Computed values

Tl2CrF5 in P4/mmm
functional: r2SCAN+U
electric field gradient Vzz at Tl: 5.76 ×10²¹ V/m²
asymmetry parameter η of the Tl EFG tensor: 0.25
electric field gradient Vzz at Cr: 5.38 ×10²¹ V/m²
asymmetry parameter η of the Cr EFG tensor: 0.00
magnitude of the Cr quadrupole coupling constant: 19.5 MHz
highest-frequency Cr NQR line: 9.76 MHz

C4H9N3O6 in No. 1
functional: r2SCAN+rVV10
electron DOS effective mass: 11 m_e
CB effective density of states at 300 K: 9.2e+20 cm^-3
CB1–CB2 separation: 0.10 eV
mh* (DOS): 21 m_e
effective density of states in the valence band at 300 K: 2.5e+21 cm^-3
splitting of the top two valence bands: 0.07 eV

Na3CeY2Se6 in No. 12
functional: r2SCAN+rVV10
energy above the ground-state hull: 4 meV/atom
cohesive energy of the solid: 4.70 eV/atom
calculated density: 4.60 g/cm³

PuB2C in R-3m
functional: r2SCAN meta-GGA
second-order elastic constant C11: 420 GPa
second-order elastic constant C12: 74.0 GPa
second-order elastic constant C13: 60.5 GPa
second-order elastic constant C33: 252 GPa
second-order elastic constant C44: 89.7 GPa
second-order elastic constant C14: 0.6 GPa

Mg3RhAg in No. 63
functional: r2SCAN meta-GGA
R at λ = 450 nm: 54 %
R at λ = 550 nm: 51 %
R at λ = 633 nm: 61 %
R at λ = 650 nm: 63 %

C12H25NO5 in P1
functional: r2SCAN+rVV10 shifted to the HSE06 gap
n(589 nm) at 24° from c: 1.54
real part of the refractive index at 589 nm with the electric field 7° off the b axis: 1.58
index of refraction at 589 nm along a principal axis tilted 26° from a: 1.61

La4Zn3Si in No. 123
functional: r2SCAN meta-GGA
per-atom electron population of the occupied La(5d) states: 2.5
occupied La 5d band center relative to the Fermi level: -1.73 eV
per-atom electron population of the occupied La(4f) states: 0.2
occupied La 4f band center relative to the Fermi level: -1.02 eV
per-atom electron population of the occupied Zn(3d) states: 9.9
occupied Zn 3d band center relative to the Fermi level: -7.19 eV

ScHfSi2 in Amm2
functional: r2SCAN meta-GGA
average QTAIM charge of Sc: 1.46 e
average QTAIM charge of Hf: 1.33 e
average QTAIM charge of Si: -1.40 e